Within HSE06 on r2SCAN geometries, an O atom (bonded to 2 In and 1 Zn; 2.73 Å from the defect) at an O vacancy holding one H (charge -1; as H on metal; the missing O was bonded to 1 Ga and 3 Zn; nearest metals Zn at 1.6 Å, Zn at 1.8 Å, Ga at 1.9 Å, Zn at 2.0 Å and In at 3.4 Å) in amorphous InGaZnO4 (remark: such values missed their lab check; a learned potential made the glass; metals trap two of the electrons, and in HSE06 such forms are almost never as stable as charge +1) is found to have a ¹⁷O QCC (C_Q) of 5.29 MHz.
An O atom (bonded to 1 Ga and 3 Zn; 2.88 Å from the defect) at interstitial H (charge -1; as H on metal; nearest metals Zn at 1.6 Å, Zn at 1.7 Å, Ga at 2.5 Å, Zn at 2.9 Å and Zn at 2.9 Å) in amorphous Ga-Zn-O with Ga:Zn = 1:2 was studied in HSE06 on r2SCAN geometries (remark: such values missed their lab check; a learned potential made the glass; usually not the lowest form at this charge; includes a lasting rearrangement of the glass), where its ¹⁷O QCC (C_Q) equals -2.88 MHz.
Within HSE06 on r2SCAN geometries, an O atom (bonded to 1 In and 3 Zn; 3.28 Å from the defect) at an O vacancy (charge +2; the missing O was bonded to 1 In and 3 Zn; nearest metals Zn at 2.2 Å, Zn at 2.2 Å, In at 2.6 Å, Zn at 2.6 Å and Zn at 3.5 Å) in amorphous In-Zn oxide (In:Zn = 1:3) (remark: such values missed their lab check; a learned potential made the glass) is found to have a ¹⁷O QCC (C_Q) of 2.66 MHz.
An O atom (bonded to 2 In and 2 Ga; 2.50 Å from the defect) at an O vacancy with one H 2.8 Å away (charge -1; as H on metal; the missing O was bonded to 3 In and 1 Ga; the metals nearest to the vacant site are Ga at 1.4 Å, In at 2.0 Å, In at 2.5 Å, In at 3.6 Å and Ga at 3.9 Å) in amorphous In-Ga-Zn oxide (In:Ga:Zn = 3:1:1) was studied in HSE06 on r2SCAN geometries (remark: such values missed their lab check; a learned potential made the glass; metals trap two of the electrons, and in HSE06 such forms are almost never as stable as charge +1), where its ¹⁷O QCC (C_Q) equals 2.39 MHz.
Within r²SCAN, an O atom (bonded to 2 In, 1 Ga and 1 Zn; 2.60 Å from the defect) at interstitial H (charge -1; as H on metal; nearest metals Ga at 1.6 Å, In at 2.0 Å, Zn at 3.0 Å, Ga at 3.1 Å and In at 3.5 Å) in amorphous indium gallium zinc oxide with an atomic ratio of In:Ga:Zn = 2:3:1 (remark: such values missed their lab check; a learned potential made the glass; usually not the lowest form at this charge; includes a lasting rearrangement of the glass) is found to have a ¹⁷O QCC (C_Q) of -2.95 MHz and an electric-field-gradient (EFG) asymmetry η of 0.78.
An O atom (bonded to 3 In; 3.90 Å from the defect) at interstitial H (charge -1; as a hydroxyl; nearest metals Ga at 2.3 Å, In at 2.7 Å, In at 2.8 Å, In at 2.9 Å and In at 3.1 Å) in amorphous In-Ga-O with In:Ga = 3:1 was studied in HSE06 on r2SCAN geometries (remark: such values missed their lab check; a learned potential made the glass; metals trap two of the electrons, and in HSE06 such forms are almost never as stable as charge +1; includes a lasting rearrangement of the glass), where its ¹⁷O QCC (C_Q) equals -3.51 MHz.
An O atom (bonded to 3 Ga; 2.45 Å from the defect) at an O vacancy with one H 2.1 Å away (charge -1; as H on metal; the missing O was bonded to 1 In and 2 Ga; the metals nearest to the vacant site are Ga at 1.4 Å, In at 1.7 Å, Ga at 2.5 Å, Ga at 3.4 Å and Ga at 3.4 Å) in amorphous In-Ga oxide (In:Ga = 1:1) was studied in LAK on r2SCAN geometries (remark: such values missed their lab check; a learned potential made the glass; the structure isn't a minimum in HSE06; metals trap two of the electrons, and in HSE06 such forms are almost never as stable as charge +1), where its ¹⁷O QCC (C_Q) equals 4.98 MHz.
Within LAK on r2SCAN geometries, an O atom (bonded to 2 In and 1 Zn; 3.83 Å from the defect) at interstitial H (charge -1; as a hydroxyl; nearest metals Zn at 2.5 Å, In at 2.8 Å, Zn at 2.9 Å, Zn at 3.1 Å and In at 3.1 Å) in amorphous In-Zn-O with In:Zn = 1:2 (remark: such values missed their lab check; a learned potential made the glass; it may ionize in a larger cell; metals trap two of the electrons, and in HSE06 such forms are almost never as stable as charge +1) is found to have a ¹⁷O QCC (C_Q) of 2.82 MHz.
Within r2SCAN with semicore states, an O atom (bonded to 4 Zn at 1.94 to 1.97 Å) in amorphous Ga-Zn-O with Ga:Zn = 1:5 (defect-free, quenched sample 7) (remark: such values missed their lab check; a learned potential made the glass) is found to have a ¹⁷O QCC (C_Q) of 1.61 MHz.
An O atom (neighbours Zn at 1.93 Å (which has 4 O), Zn at 2.01 Å (3 O), Zn at 2.07 Å (4 O), In at 2.21 Å (6 O); 3.2 Å from the defect) at interstitial H (charge -1; as H on metal; nearest metals Zn at 1.7 Å, Zn at 1.9 Å, Zn at 2.5 Å, Zn at 2.8 Å and Zn at 3.1 Å) in amorphous indium gallium zinc oxide with an atomic ratio of In:Ga:Zn = 2:1:3 was studied in HSE06 on r2SCAN geometries (remark: such values missed their lab check; a learned potential made the glass; usually not the lowest form at this charge; includes a lasting rearrangement of the glass), where its ¹⁷O QCC (C_Q) equals 2.63 MHz and its electric-field-gradient (EFG) asymmetry η equals 0.55.
Within LAK on r2SCAN geometries, an O atom (bonded to 2 In and 1 Ga; 3.30 Å from the defect) at an O vacancy holding two H (charge 0; as two H on metals; the missing O was bonded to 3 Ga; nearest metals Ga at 1.9 Å, Ga at 2.0 Å, Ga at 2.1 Å, Ga at 3.7 Å and Ga at 3.9 Å) in amorphous In-Ga-O with In:Ga = 1:5 (remark: such values missed their lab check; a learned potential made the glass) is found to have a ¹⁷O QCC (C_Q) of 5.06 MHz.
Within r²SCAN, an O atom (bonded to 3 In and 1 Zn; 3.49 Å from the defect) at an O vacancy (charge +2; the missing O was bonded to 2 In and 1 Zn; nearest metals In at 2.3 Å, Zn at 2.4 Å, In at 2.6 Å, Zn at 2.9 Å and In at 3.1 Å) in amorphous indium gallium zinc oxide with an atomic ratio of In:Ga:Zn = 4:1:1 (remark: such values missed their lab check; a learned potential made the glass) is found to have a ¹⁷O QCC (C_Q) of -0.88 MHz and an electric-field-gradient (EFG) asymmetry η of 0.80.
Within HSE06 on r2SCAN geometries, an O atom (bonded to 3 Ga; 3.89 Å from the defect) at interstitial H (charge -1; as a hydroxyl; nearest metals Ga at 2.4 Å, Ga at 2.4 Å, Ga at 2.6 Å, Ga at 2.6 Å and Ga at 2.6 Å) in Ga₂O₃ with an amorphous structure (remark: such values missed their lab check; a learned potential made the glass; metals trap two of the electrons; includes a lasting rearrangement of the glass) is found to have a ¹⁷O QCC (C_Q) of 5.23 MHz.
Within LAK on r2SCAN geometries, an O atom (bonded to 3 In and 1 Ga at 1.87 to 2.37 Å) in amorphous indium gallium zinc oxide with an atomic ratio of In:Ga:Zn = 3:2:1 (defect-free, quenched sample 6) (remark: such values missed their lab check; a learned potential made the glass) is found to have a ¹⁷O QCC (C_Q) of 2.80 MHz.
An O atom (bonded to 2 Ga; to 1 In and 2 Ga without the defect; 3.69 Å from the defect) at an O vacancy holding one H (charge +1; as H on metal; the missing O was bonded to 2 In and 1 Ga; nearest metals Ga at 1.9 Å, In at 2.7 Å, Ga at 3.0 Å, Ga at 3.2 Å and In at 3.2 Å) in amorphous In-Ga oxide (In:Ga = 1:2) was studied in r²SCAN (remark: such values missed their lab check; a learned potential made the glass), where its ¹⁷O QCC (C_Q) equals 4.19 MHz and its electric-field-gradient (EFG) asymmetry η equals 0.80.
An O atom (bonded to 2 In, 1 Ga and 1 Zn at 1.86 to 2.35 Å) in amorphous indium gallium zinc oxide with an atomic ratio of In:Ga:Zn = 1:2:1 (defect-free, quenched sample 6) was studied in LAK on r2SCAN geometries (remark: such values missed their lab check; a learned potential made the glass), where its ¹⁷O QCC (C_Q) equals -3.37 MHz.
An O atom (bonded to 3 Ga; 2.79 Å from the defect) at an O vacancy (charge 0; the missing O was bonded to 3 Ga and 1 Zn; nearest metals Ga at 1.4 Å, Ga at 1.8 Å, Zn at 2.6 Å, Ga at 2.8 Å and Ga at 3.5 Å) in amorphous Ga-Zn oxide (Ga:Zn = 5:1) was studied in HSE06 on r2SCAN geometries (remark: such values missed their lab check; a learned potential made the glass; includes a lasting rearrangement of the glass), where its ¹⁷O QCC (C_Q) equals 6.36 MHz.
An O atom (bonded to 1 In, 2 Ga and 1 Zn; to 2 Ga and 1 Zn without the defect; 3.31 Å from the defect) at an O vacancy (charge 0; the missing O was bonded to 2 Ga and 1 Zn; nearest metals Ga at 1.7 Å, Ga at 1.7 Å, Zn at 2.8 Å, Ga at 3.2 Å and Ga at 3.3 Å) in amorphous indium gallium zinc oxide with an atomic ratio of In:Ga:Zn = 1:3:2 was studied in HSE06 on r2SCAN geometries (remark: such values missed their lab check; a learned potential made the glass), where its ¹⁷O QCC (C_Q) equals -3.22 MHz.
Within r²SCAN, an O atom (bonded to 1 Ga and 3 Zn; 2.78 Å from the defect) at an O vacancy holding one H (charge -1; as H on metal; the missing O was bonded to 2 Ga and 2 Zn; nearest metals Zn at 1.3 Å, Ga at 1.9 Å, Ga at 2.4 Å, Zn at 2.5 Å and Zn at 2.9 Å) in amorphous indium gallium zinc oxide with an atomic ratio of In:Ga:Zn = 1:1:4 (remark: such values missed their lab check; a learned potential made the glass; metals trap two of the electrons, and in HSE06 such forms are almost never as stable as charge +1) is found to have a ¹⁷O QCC (C_Q) of 1.98 MHz and an electric-field-gradient (EFG) asymmetry η of 0.36.
Within LAK on r2SCAN geometries, an O atom (bonded to 2 In and 2 Zn; 3.08 Å from the defect) at an O vacancy holding one H (charge -1; as H on metal; the missing O was bonded to 2 In, 1 Ga and 1 Zn; nearest metals Ga at 1.8 Å, In at 2.1 Å, In at 2.2 Å, Zn at 2.2 Å and In at 3.5 Å) in amorphous indium gallium zinc oxide with an atomic ratio of In:Ga:Zn = 5:1:3 (remark: such values missed their lab check; a learned potential made the glass; it may ionize in a larger cell; metals trap two of the electrons, and in HSE06 such forms are almost never as stable as charge +1) is found to have a ¹⁷O QCC (C_Q) of 0.72 MHz.
An O atom (bonded to 2 Ga and 1 Zn; 4.00 Å from the defect) at interstitial H (charge -1; as a hydroxyl; nearest metals Zn at 2.4 Å, Ga at 2.4 Å, Zn at 2.4 Å, Zn at 2.6 Å and Ga at 3.2 Å) in amorphous Ga-Zn oxide (Ga:Zn = 1:1) was studied in HSE06 on r2SCAN geometries (remark: such values missed their lab check; a learned potential made the glass; metals trap two of the electrons; includes a lasting rearrangement of the glass), where its ¹⁷O QCC (C_Q) equals 5.85 MHz.
Within HSE06 on r2SCAN geometries, an O atom (bonded to 1 In and 2 Ga; 3.32 Å from the defect) at interstitial H (charge +1; as a hydroxyl; nearest metals Ga at 2.4 Å, Zn at 2.5 Å, Ga at 3.1 Å, Ga at 3.2 Å and Ga at 3.3 Å) in amorphous indium gallium zinc oxide with an atomic ratio of In:Ga:Zn = 1:4:1 (remark: such values missed their lab check; a learned potential made the glass; includes a lasting rearrangement of the glass) is found to have a ¹⁷O QCC (C_Q) of 5.18 MHz.
Within r2SCAN with semicore states, an O atom (bonded to 2 In and 1 Ga at 1.84 to 2.17 Å) in amorphous indium gallium zinc oxide with an atomic ratio of In:Ga:Zn = 2:1:2 (defect-free, quenched sample 5) (remark: such values missed their lab check; a learned potential made the glass) is found to have a ¹⁷O QCC (C_Q) of 5.58 MHz.
An O atom (bonded to 4 In at 2.07 to 2.46 Å) in amorphous In-Zn-O with In:Zn = 5:1 (defect-free, quenched sample 7) was studied in r2SCAN with semicore states (remark: such values missed their lab check; a learned potential made the glass), where its ¹⁷O QCC (C_Q) equals 3.36 MHz.